aqueous conversion of [Zn(C7H5O2)(H2O)5]⁺ (octahedral, singlet, ligand bound by 1 carboxyl O) to [Zn(C7H5O2)(H2O)4]⁺ (octahedral, singlet, ligand bound by 2 carboxyl O), balanced by liquid water; ligand, in any protonation state: benzoate
functional: ωB97M-V/SMD//B3LYP-D4 with 12 explicit outer waters and a learned potential's vibrations
remark: not checked against measurements; unsure by about 10 kJ/mol
standard Gibbs energy change at 25 °C: 0.0 kJ/mol

aqueous conversion of [Zr(C2H5O7P2)(OH)(H2O)4] (dodecahedral, singlet, ligand bound by 3 phosphoryl O, protonated at alcohol O and phosphoryl O) to [Zr(C2H6O7P2)(OH)2(H2O)2] (octahedral, singlet, ligand bound by 2 phosphoryl O, protonated at alcohol O and phosphoryl O ×2), balanced by liquid water; ligand, in any protonation state: 1-hydroxyethane-1,1-diphosphonate
functional: ωB97M-V/SMD//B3LYP-D4 with no outer waters
remark: not checked against measurements
standard Gibbs energy change at 25 °C: -8.3 kJ/mol

the aqueous conversion of [Co(C3H5O3)(H2O)5]⁺ (octahedral, quartet, ligand bound by 1 carboxyl O, protonated at alcohol O) to [Co(C3H5O3)(H2O)4]⁺ (octahedral, quartet, ligand bound by 1 alcohol OH and 1 carboxyl O, protonated at coordinated alcohol O), balanced by liquid water; ligand, in any protonation state: L-lactate
functional: r2SCAN-D4/SMD//B3LYP-D4 with no outer waters
remark: not checked against measurements
standard Gibbs energy change at 25 °C: 0.9 kJ/mol

the aqueous conversion of [NbO(NH3)(OH)3(H2O)] (distorted octahedral, singlet) to [NbO(NH3)(OH)3] (trigonal bipyramidal, singlet), balanced by liquid water
functional: PBE0-D3(BJ)/SMD//B3LYP-D4 with no outer waters
remark: not checked against measurements
standard Gibbs energy change at 25 °C: -4.8 kJ/mol

aqueous conversion of [MnCl3(H2O)3] (octahedral, quintet) to [MnCl3(H2O)2] (square pyramidal, quintet), equation balanced using liquid H2O
functional: LC-ωPBE-D3(BJ)/SMD//B3LYP-D4 with no outer waters
remark: not checked against measurements
standard Gibbs energy change at 25 °C: 5.8 kJ/mol

aqueous conversion of [Zn(C6H4O2)(H2O)4] (octahedral, singlet, ligand bound by 2 phenolic O) to [Zn(C6H4O2)(H2O)3] (trigonal bipyramidal, singlet, ligand bound by 2 phenolic O), balanced by liquid water; ligand, in any protonation state: catecholate
functional: ωB97M-V/SMD//B3LYP-D4 with 12 explicit outer waters and a learned potential's vibrations
remark: not checked against measurements; unsure by about 10 kJ/mol
standard Gibbs energy change at 25 °C: 6.0 kJ/mol

aqueous conversion of [As(HPO4)(OH)4]⁻ (trigonal bipyramidal, singlet, ligand bound by 1 phosphoryl O, protonated at phosphoryl O) to [AsO(HPO4)(OH)2]⁻ (tetrahedral, singlet, ligand bound by 1 phosphoryl O, protonated at phosphoryl O), balanced by liquid water; ligand, in any protonation state: phosphate
functional: ωB97M-V/SMD//B3LYP-D4 with no outer waters
remark: not checked against measurements
standard Gibbs energy change at 25 °C: -3.7 kJ/mol

aqueous conversion of [Ce(HO2)(H2O)6]²⁺ (distorted square antiprismatic, doublet, ligand bound by 1 O and 1 OH, protonated at coordinated O) to [Ce(HO2)(H2O)5]²⁺ (capped trigonal prismatic, doublet, ligand bound by 1 O and 1 OH, protonated at coordinated O), balanced by liquid water; ligand, in any protonation state: peroxide
functional: r2SCAN-D4/SMD//B3LYP-D4 with no outer waters
remark: not checked against measurements; Ce's f orbital was held fixed, which can move it by several kJ/mol
standard Gibbs energy change at 25 °C: 14.4 kJ/mol

aqueous-phase transformation of the distorted octahedral complex [TiF$_{3}$(OH)(H$_{2}$O)$_{2}$] into the trigonal bipyramidal complex [TiF$_{3}$(OH)(H$_{2}$O)] (both singlets), equation balanced using liquid H2O
functional: r2SCAN-D4/SMD//B3LYP-D4 with no outer waters
remark: not checked against measurements
standard Gibbs energy change at 25 °C: 15.4 kJ/mol

aqueous conversion of [WO2(C2H4O2)(OH)2(H2O)] (distorted octahedral, singlet, ligand bound by 1 carboxyl O, protonated at carboxyl O) to [WO2(C2H3O2)(OH)(H2O)2] (octahedral, singlet, ligand bound by 1 carboxyl O), balanced by liquid water; ligand, in any protonation state: acetate
functional: PBE0-D3(BJ)/SMD//B3LYP-D4 with no outer waters
remark: not checked against measurements
standard Gibbs energy change at 25 °C: 5.4 kJ/mol

aqueous conversion of [Ca(C5H7O2)(H2O)5]⁺ (pentagonal bipyramidal, singlet, ligand bound by 2 carbonyl O) to [Ca(C5H7O2)(H2O)6]⁺ (dodecahedral, singlet, ligand bound by 2 carbonyl O), balanced by liquid water; ligand, in any protonation state: acetylacetonate
functional: r2SCAN-D4/SMD//B3LYP-D4 with no outer waters
remark: not checked against measurements
standard Gibbs energy change at 25 °C: 10.3 kJ/mol

the aqueous conversion of [NiF2(H2O)4]⁺ (octahedral, doublet) to [NiF2(H2O)4]⁺ (octahedral, quartet)
functional: ωB97M-V/SMD//B3LYP-D4 with no outer waters
remark: not checked against measurements
standard Gibbs energy change at 25 °C: 38.9 kJ/mol

aqueous conversion of [Cu(C2H3N3)(OH)] (linear, singlet, ligand bound by 1 ring N, protonated at ring N) to [Cu(C2H2N3)(H2O)] (linear, singlet, ligand bound by 1 ring N), balanced by liquid water; ligand, in any protonation state: 1,2,4-triazole
functional: PBE0-D3(BJ)/SMD//B3LYP-D4 with no outer waters
remark: not checked against measurements
standard Gibbs energy change at 25 °C: 0.3 kJ/mol

aqueous conversion of [MoO(NH3)(OH)3(H2O)] (distorted octahedral, doublet) to [MoO(NH3)(OH)3] (trigonal bipyramidal, doublet), equation balanced using liquid H2O
functional: r2SCAN-D4/SMD//B3LYP-D4 with no outer waters
remark: not checked against measurements
standard Gibbs energy change at 25 °C: -4.3 kJ/mol

aqueous conversion of [Co(C2H2N3)(H2O)5]⁺ (octahedral, quartet, ligand bound by 1 ring N) to [Co(C2H2N3)(H2O)4]⁺ (trigonal bipyramidal, quartet, ligand bound by 1 ring N), balanced by liquid water; ligand, in any protonation state: 1,2,4-triazole
functional: LC-ωPBE-D3(BJ)/SMD//B3LYP-D4 with no outer waters
remark: not checked against measurements
standard Gibbs energy change at 25 °C: 7.8 kJ/mol

aqueous conversion of [Mo(OH)4(H2O)2] (octahedral, triplet) to [Mo(OH)4(H2O)] (trigonal bipyramidal, triplet), equation balanced using liquid H2O
functional: ωB97M-V/SMD//B3LYP-D4 with 12 explicit outer waters and a learned potential's vibrations
remark: not checked against measurements; unsure by about 10 kJ/mol
standard Gibbs energy change at 25 °C: 23.0 kJ/mol

aqueous conversion of [Cu(C6H4O2)(H2O)2] (distorted tetrahedral, doublet, ligand bound by 2 phenolic O) to [Cu(C6H4O2)(H2O)] (T-shaped, doublet, ligand bound by 2 phenolic O), balanced by liquid water; ligand, in any protonation state: catecholate
functional: ωB97M-V/SMD//B3LYP-D4 with no outer waters
remark: not checked against measurements; a ligand is largely a radical, so the oxidation state is only formal
standard Gibbs energy change at 25 °C: -10.7 kJ/mol

aqueous conversion of [Sc(NH2OH)(H2O)6]³⁺ (capped octahedral, singlet, ligand bound by 1 O on N, protonated at amine N) to [Sc(NH2OH)(H2O)5]³⁺ (octahedral, singlet, ligand bound by 1 O on N, protonated at amine N), balanced by liquid water; ligand, in any protonation state: hydroxylamine
functional: r2SCAN-D4/SMD//B3LYP-D4 with no outer waters
remark: not checked against measurements
standard Gibbs energy change at 25 °C: 4.8 kJ/mol

the aqueous conversion of [CeF4(H2O)2]⁻ (distorted octahedral, doublet) to [CeF4(H2O)3]⁻ (capped trigonal prismatic, doublet), balanced by liquid water
functional: ωB97M-V/SMD//B3LYP-D4 with no outer waters
remark: not checked against measurements
standard Gibbs energy change at 25 °C: 9.6 kJ/mol

the aqueous conversion of [Al(C6H4O2)(OH)(H2O)3] (octahedral, singlet, ligand bound by 2 phenolic O) to [Al(C6H4O2)(OH)(H2O)2] (trigonal bipyramidal, singlet, ligand bound by 2 phenolic O), balanced by liquid water; ligand, in any protonation state: catecholate
functional: PBE0-D3(BJ)/SMD//B3LYP-D4 with no outer waters
remark: not checked against measurements
standard Gibbs energy change at 25 °C: -5.3 kJ/mol

aqueous conversion of [CdF2(H2O)4] (distorted octahedral, singlet) to [CdF2(H2O)2] (tetrahedral, singlet), equation balanced using liquid H2O
functional: r2SCAN-D4/SMD//B3LYP-D4 with no outer waters
remark: not checked against measurements
standard Gibbs energy change at 25 °C: 9.4 kJ/mol

the aqueous conversion of [Ga(C6H6O7)(H2O)4]⁺ (octahedral, singlet, ligand bound by 1 alcohol O and 1 carboxyl O, protonated at carboxyl O ×2) to [Ga(C6H6O7)(H2O)3]⁺ (octahedral, singlet, ligand bound by 1 alcohol OH and 2 carboxyl O, protonated at carboxyl O and coordinated alcohol O), balanced by liquid water; ligand, in any protonation state: citrate
functional: r2SCAN-D4/SMD//B3LYP-D4 with no outer waters
remark: not checked against measurements
standard Gibbs energy change at 25 °C: 2.2 kJ/mol

formation of trigonal-bipyramidal [ZnCl(H$_{2}$O)$_{4}$]⁺(aq) from octahedral [ZnCl(H$_{2}$O)$_{5}$]⁺(aq) (both singlets), equation balanced using liquid H2O
functional: r2SCAN-D4/SMD//B3LYP-D4 with no outer waters
remark: not checked against measurements
standard Gibbs energy change at 25 °C: 3.3 kJ/mol

aqueous conversion of [CrCl2(OH)2(H2O)2]⁻ (octahedral, quartet) to [CrCl2(OH)2(H2O)]⁻ (square pyramidal, quartet), equation balanced using liquid H2O
functional: r2SCAN-D4/SMD//B3LYP-D4 with no outer waters
remark: not checked against measurements
standard Gibbs energy change at 25 °C: 21.4 kJ/mol

aqueous conversion of [Ti(C2H3O2)(OH)3(H2O)] (distorted octahedral, singlet, ligand bound by 2 carboxyl O) to [Ti(C2H3O2)(OH)3(H2O)2] (octahedral, singlet, ligand bound by 1 carboxyl O), balanced by liquid water; ligand, in any protonation state: acetate
functional: PBE0-D3(BJ)/SMD//B3LYP-D4 with no outer waters
remark: not checked against measurements
standard Gibbs energy change at 25 °C: 13.6 kJ/mol

aqueous conversion of [Co(H2PO2)(H2O)5]⁺ (octahedral, quartet, ligand bound by 1 O) to [Co(H2PO2)(H2O)4]⁺ (trigonal bipyramidal, quartet, ligand bound by 1 O), balanced by liquid water; ligand, in any protonation state: hypophosphite
functional: ωB97M-V/SMD//B3LYP-D4 with no outer waters
remark: not checked against measurements
standard Gibbs energy change at 25 °C: 21.8 kJ/mol

aqueous conversion of [La(H2O)9]³⁺ (tricapped trigonal prismatic, singlet) to [La(H2O)10]³⁺ (bicapped square antiprismatic, singlet), equation balanced using liquid H2O
functional: LC-ωPBE-D3(BJ)/SMD//B3LYP-D4 with no outer waters
remark: not checked against measurements
standard Gibbs energy change at 25 °C: 33.5 kJ/mol

aqueous conversion of [Si(OH)3(H2O)2]⁺ (trigonal bipyramidal, singlet) to [Si(OH)3(H2O)]⁺ (tetrahedral, singlet), equation balanced using liquid H2O
functional: PBE0-D3(BJ)/SMD//B3LYP-D4 with no outer waters
remark: not checked against measurements
standard Gibbs energy change at 25 °C: 6.5 kJ/mol

aqueous conversion of [Ru(C6H5O7)(H2O)3] (octahedral, doublet, ligand bound by 1 alcohol O and 2 carboxyl O, protonated at carboxyl O) to [Ru(C6H6O7)(OH)(H2O)3] (octahedral, doublet, ligand bound by 1 alcohol O and 1 carboxyl O, protonated at carboxyl O ×2), balanced by liquid water; ligand, in any protonation state: citrate
functional: PBE0-D3(BJ)/SMD//B3LYP-D4 with no outer waters
remark: not checked against measurements
standard Gibbs energy change at 25 °C: 25.9 kJ/mol

aqueous conversion of [Sr(HPO4)(H2O)7] (square antiprismatic, singlet, ligand bound by 1 phosphoryl O, protonated at phosphoryl O) to [Sr(HPO4)(H2O)6] (dodecahedral, singlet, ligand bound by 2 phosphoryl O, protonated at phosphoryl O), balanced by liquid water; ligand, in any protonation state: phosphate
functional: LC-ωPBE-D3(BJ)/SMD//B3LYP-D4 with no outer waters
remark: not checked against measurements
standard Gibbs energy change at 25 °C: 1.6 kJ/mol

aqueous conversion of [MnCl(OH)(H2O)4] (octahedral, sextet) to [MnCl(OH)(H2O)2] (tetrahedral, sextet), equation balanced using liquid H2O
functional: r2SCAN-D4/SMD//B3LYP-D4 with no outer waters
remark: not checked against measurements; a structure keeps a stray imaginary mode
standard Gibbs energy change at 25 °C: -12.9 kJ/mol

the aqueous conversion of [VO(C2HO4)(OH)(H2O)2]⁺ (distorted octahedral, singlet, ligand bound by 2 carboxyl O, protonated at carboxyl O) to [VO(C2HO4)(OH)(H2O)3]⁺ (octahedral, singlet, ligand bound by 1 carboxyl O, protonated at carboxyl O), balanced by liquid water; ligand, in any protonation state: oxalate
functional: r2SCAN-D4/SMD//B3LYP-D4 with no outer waters
remark: not checked against measurements
standard Gibbs energy change at 25 °C: 18.0 kJ/mol